DFT results

Compound	Symmetry	Theory	Result
Pd₈Y₂As	P4/mmm	DFT (r2SCAN)	Vzz at the Y nucleus -0.03 ×10²¹ V/m²; Vzz at the As nucleus 4.08 ×10²¹ V/m²; As quadrupolar asymmetry parameter ηQ 0.00; absolute value of eQV_zz/h at the arsenic nucleus 30.7 MHz; As NQR frequency ν_NQR (highest line) 15.4 MHz
Ni₄Ca₂Ge₃Si	P-4m2	DFT (r2SCAN)	Vzz at the Ca nucleus 0.78 ×10²¹ V/m²; Ca quadrupolar asymmetry parameter ηQ 0.27; absolute value of eQV_zz/h at the calcium nucleus 0.772 MHz; Ca NQR frequency ν_NQR (highest line) 0.164 MHz; Vzz at the Si nucleus -3.57 ×10²¹ V/m²; Si quadrupolar asymmetry parameter ηQ 0.00
SrPt2ZnSi2	P-3m1	DFT (r2SCAN)	Vzz at the Sr nucleus -2.54 ×10²¹ V/m²; Sr quadrupolar asymmetry parameter ηQ 0.00; absolute value of eQV_zz/h at the strontium nucleus 18.7 MHz; Sr NQR frequency ν_NQR (highest line) 3.12 MHz; Vzz at the Zn nucleus 2.91 ×10²¹ V/m²; Zn quadrupolar asymmetry parameter ηQ 0.00
Sc2FeIn8	P4/mmm	DFT (r2SCAN)	Vzz at the Sc nucleus -0.18 ×10²¹ V/m²; Sc quadrupolar asymmetry parameter ηQ 0.00; absolute value of eQV_zz/h at the scandium nucleus 0.949 MHz; Sc NQR frequency ν_NQR (highest line) 0.203 MHz; Vzz at the Fe nucleus 1.34 ×10²¹ V/m²; Fe quadrupolar asymmetry parameter ηQ 0.00
TiPu₂Rb₃Se₆	C2/m	r2SCAN+rVV10	Vzz at the Ti nucleus 6.54 ×10²¹ V/m²; Ti quadrupolar asymmetry parameter ηQ 0.25; absolute value of eQV_zz/h at the titanium nucleus 39.0 MHz; Ti NQR frequency ν_NQR (highest line) 8.31 MHz
Ru₃Sc₃GeAs₂	P-62m	DFT (r2SCAN)	Vzz at the Sc nucleus -1.85 ×10²¹ V/m²; Sc quadrupolar asymmetry parameter ηQ 0.52; absolute value of eQV_zz/h at the scandium nucleus 9.85 MHz; Sc NQR frequency ν_NQR (highest line) 2.05 MHz; Vzz at the Ru nucleus 2.71 ×10²¹ V/m²; Ru quadrupolar asymmetry parameter ηQ 0.23
Zr2Rh5Ir	Pbam	DFT (r2SCAN)	Vzz at the Zr nucleus 0.63 ×10²¹ V/m²; Zr quadrupolar asymmetry parameter ηQ 0.09; absolute value of eQV_zz/h at the zirconium nucleus 2.66 MHz; Zr NQR frequency ν_NQR (highest line) 0.797 MHz
La3RuN	Pnma	DFT (r2SCAN)	Vzz at the Ru nucleus -12.2 ×10²¹ V/m²; Ru quadrupolar asymmetry parameter ηQ 0.60; absolute value of eQV_zz/h at the ruthenium nucleus 135 MHz; Ru NQR frequency ν_NQR (highest line) 38.3 MHz; Vzz at the N nucleus -0.40 ×10²¹ V/m²; N quadrupolar asymmetry parameter ηQ 0.47
CrK₃Rb₃Br₈	C2/m	r2SCAN+U+rVV10	Vzz at the Cr nucleus -7.24 ×10²¹ V/m²; Cr quadrupolar asymmetry parameter ηQ 0.01; absolute value of eQV_zz/h at the chromium nucleus 26.3 MHz; Cr NQR frequency ν_NQR (highest line) 13.1 MHz
V2ZnC	R3m	DFT (r2SCAN)	Vzz at the Zn nucleus -6.61 ×10²¹ V/m²; Zn quadrupolar asymmetry parameter ηQ 0.00; absolute value of eQV_zz/h at the zinc nucleus 19.5 MHz; Zn NQR frequency ν_NQR (highest line) 5.85 MHz; Vzz at the C nucleus 0.32 ×10²¹ V/m²; C quadrupolar asymmetry parameter ηQ 0.00
Al₈Fe₄Ca	I4/mmm	DFT (r2SCAN)	Vzz at the Ca nucleus 1.93 ×10²¹ V/m²; Ca quadrupolar asymmetry parameter ηQ 0.00; absolute value of eQV_zz/h at the calcium nucleus 1.91 MHz; Ca NQR frequency ν_NQR (highest line) 0.408 MHz; Vzz at the Fe nucleus -2.80 ×10²¹ V/m²; Fe quadrupolar asymmetry parameter ηQ 0.41
BaCm(PO₄)₂	C2/c	DFT (r2SCAN)	Vzz at the Ba nucleus -9.43 ×10²¹ V/m²; Ba quadrupolar asymmetry parameter ηQ 0.36; absolute value of eQV_zz/h at the barium nucleus 53.8 MHz; Ba NQR frequency ν_NQR (highest line) 27.5 MHz; Vzz at the P nucleus -0.77 ×10²¹ V/m²; P quadrupolar asymmetry parameter ηQ 0.95
TlBa2LaSe4	P2/m	r2SCAN+rVV10	Vzz at the Tl nucleus 2.36 ×10²¹ V/m²; Tl quadrupolar asymmetry parameter ηQ 0.99; Vzz at the La nucleus -7.07 ×10²¹ V/m²; La quadrupolar asymmetry parameter ηQ 0.55; absolute value of eQV_zz/h at the lanthanum nucleus 35.2 MHz; La NQR frequency ν_NQR (highest line) 7.31 MHz
Pd₈Mn₂Te	Immm	DFT (r2SCAN)	Vzz at the Mn nucleus -0.83 ×10²¹ V/m²; Mn quadrupolar asymmetry parameter ηQ 0.67; absolute value of eQV_zz/h at the manganese nucleus 6.65 MHz; Mn NQR frequency ν_NQR (highest line) 1.86 MHz; Vzz at the Te nucleus 10.0 ×10²¹ V/m²; Te quadrupolar asymmetry parameter ηQ 0.84
C₃₀H₂₀Cl₂	P-1	r2SCAN+rVV10	Vzz at the Cl nucleus 34.2 ×10²¹ V/m²; Cl quadrupolar asymmetry parameter ηQ 0.12; absolute value of eQV_zz/h at the chlorine nucleus 67.6 MHz; Cl NQR frequency ν_NQR (highest line) 33.9 MHz
SnHfNa₂S₄	P2/m	DFT (r2SCAN)	Vzz at the Hf nucleus -18.7 ×10²¹ V/m²; Hf quadrupolar asymmetry parameter ηQ 0.30; absolute value of eQV_zz/h at the hafnium nucleus 1523 MHz; Hf NQR frequency ν_NQR (highest line) 323 MHz; Vzz at the Sn nucleus 3.03 ×10²¹ V/m²; Sn quadrupolar asymmetry parameter ηQ 0.18